[r2SCAN+U] Mn3OF5 (space group C2/m), at 600 K: 100 × F_cubic/F_harmonic at classical thermal displacements = 29, four-phonon scattering as a percentage of all scattering of heat-carrying phonons = 19, percentage contribution of tunneling to thermal conductivity = 31
[r2SCAN] ordered Ba0.5Ca0.5ScF5 (space group I4/mmm), at 300 kelvin: 100 × F_cubic/F_harmonic at classical thermal displacements = 16, four-phonon scattering as a percentage of all scattering of heat-carrying phonons = 10, percentage contribution of tunneling to thermal conductivity = 31
[r2SCAN] Ca6HfS8 (space group Fm-3m), at 600 K: 100 × F_cubic/F_harmonic at classical thermal displacements = 25, four-phonon scattering as a percentage of all scattering of heat-carrying phonons = 11, percentage contribution of tunneling to thermal conductivity = 15
[r2SCAN] Ba2RhNbO6 (space group P6_3/mmc), at 300 kelvin: 100 × F_cubic/F_harmonic at classical thermal displacements = 14, four-phonon scattering as a percentage of all scattering of heat-carrying phonons = 6, percentage contribution of tunneling to thermal conductivity = 11
[r2SCAN] ordered AgIn0.5Ga0.5O2 (space group P-3m1), at 300 kelvin: 100 × F_cubic/F_harmonic at classical thermal displacements = 19, four-phonon scattering as a percentage of all scattering of heat-carrying phonons = 15, percentage contribution of tunneling to thermal conductivity = 2
[r2SCAN] Sr2Fe2OSe2F2 (space group I4/mmm), at 600 kelvin: 100 × F_cubic/F_harmonic at classical thermal displacements = 30, four-phonon scattering as a percentage of all scattering of heat-carrying phonons = 24, percentage contribution of tunneling to thermal conductivity = 14
[r2SCAN+U] Fe(TeO3)F (space group P21/c), at 300 K: 100 × F_cubic/F_harmonic at classical thermal displacements = 16, four-phonon scattering as a percentage of all scattering of heat-carrying phonons = 6, percentage contribution of tunneling to thermal conductivity = 8
[r2SCAN+rVV10] USb2O6 (space group C2/m), at 600 K: 100 × F_cubic/F_harmonic at classical thermal displacements = 22, four-phonon scattering as a percentage of all scattering of heat-carrying phonons = 15, percentage contribution of tunneling to thermal conductivity = 18
[r2SCAN] Cu2MgIn2S5 (space group Cm), at 300 kelvin: 100 × F_cubic/F_harmonic at classical thermal displacements = 22, four-phonon scattering as a percentage of all scattering of heat-carrying phonons = 17, percentage contribution of tunneling to thermal conductivity = 3
[r2SCAN] Zr3Ni4Bi2Sb2 (space group I-42m), at 300 kelvin: 100 × F_cubic/F_harmonic at classical thermal displacements = 13, four-phonon scattering as a percentage of all scattering of heat-carrying phonons = 2, percentage contribution of tunneling to thermal conductivity = 2
[r2SCAN] Sc4OsCl4 (space group C2/c), at 300 kelvin: 100 × F_cubic/F_harmonic at classical thermal displacements = 15, four-phonon scattering as a percentage of all scattering of heat-carrying phonons = 5, percentage contribution of tunneling to thermal conductivity = 10
[r2SCAN] α-aluminum oxide hydroxide, at 300 kelvin: 100 × F_cubic/F_harmonic at classical thermal displacements = 13, four-phonon scattering as a percentage of all scattering of heat-carrying phonons = 4, percentage contribution of tunneling to thermal conductivity = 1